Simulation summary

r2SCAN+rVV10 predicts that an I atom (in HfI3; bonded to Hf, and to Hf of the surface; accepting 2 H bonds from O; one of 2 alike) of the adsorbed product of the step O-H* + HfI4 → O-HfI3* + HI on hydroxylated monoclinic HfO2(-111) surface (2.3 terminal OH/nm², 2.3 bridging OH/nm²) (coverage 0.76 per nm²) (remark: the product may have lower forms) has a bond length I-Hf of 2.97 Å, a bond length I-Hf (to the surface) of 3.29 Å, a shortest hydrogen-bond length from H to its acceptor (accepted from O) of 2.71 Å and a height above the adsorbate-free surface's top heavy atom of 1.4 Å.